First-principles data

AlHfB₄ (P6/mmm, #191) by DFT (r2SCAN) → atomic volume 9.2 Å3/atom
Bi₂Sn₄In₅ (C2/m, #12) by DFT (r2SCAN) → average QTAIM charge of In 0.09 e, average QTAIM charge of Sn -0.02 e, average QTAIM charge of Bi -0.18 e
NpNa₃O₄ (Fmmm, #69) by r2SCAN+U → mean Na Bader volume 8.1 Å³, mean Np Bader volume 15.7 Å³, mean O Bader volume 16.4 Å³
CuCa₂Li₇N₄ (Imm2, #44) by DFT (r2SCAN) → electron effective mass m_n* (density of states) 0.84 m_0, conduction-band effective DOS at 300 K 1.9e+19 cm⁻³, energy of the next conduction band above the lowest one 0.48 eV, hole effective mass 1.5 m_0, hole density-of-states effective mass 3.0 m_0, 300 K effective density of valence-band states N_V 1.3e+20 cm⁻³
Hf2Nb2Zn (I4/mmm) by DFT (r2SCAN) → spectral width of the hyperbolic regime 0.00 eV, avg. Im ε_inter for λ from 800 to 2500 nm 34
ZnCa₂Sb (Amm2, #38) by r2SCAN+rVV10 → electronic DOS at the Fermi energy 0.24 per eV per atom
KNaMn2Cl6 (C2/c) by r2SCAN+U+rVV10 → magnetic moment per atom 0.00 μB/atom
SnHgCu₂Te₂S₂ (Fmm2, #42) by r2SCAN+rVV10 → stiffness matrix element C44 18.6 GPa, stiffness matrix element C55 28.0 GPa, stiffness matrix element C66 12.0 GPa
Ni2Rh (Cmcm) by DFT (r2SCAN) → d_NN(Ni–Rh) 2.51 angstrom, d_NN(Ni–Ni) 2.54 angstrom
SnCdMgF₆ (P312, #149) by r2SCAN shifted to the HSE06 gap → lowest photon energy with direct absorption coefficient α_dir ≥ 1 μm⁻¹ 4.68 eV, calculated absorption onset relative to the band gap 0.26 eV, lowest photon energy with direct absorption coefficient α_dir ≥ 10 μm⁻¹ 5.06 eV, absorption coefficient at 589 nm from direct transitions 0.00 per μm, η_max of an ideal 0.5 μm thick solar cell (direct transitions only) 0.0 %
Rh2Sn (Pnma) by DFT (r2SCAN) → principal EFG component V_zz at the Sn site 10.1 ×10²¹ V/m², EFG asymmetry parameter η at the Sn site 0.13
CaHfAs2 (R-3m) by DFT (r2SCAN) → optical absorption per unit volume of a small spherical particle in water between 400 and 700 nm 17 μm²/μm³, optical absorption per unit volume of a small spherical particle in water between 700 and 1350 nm 3.1 μm²/μm³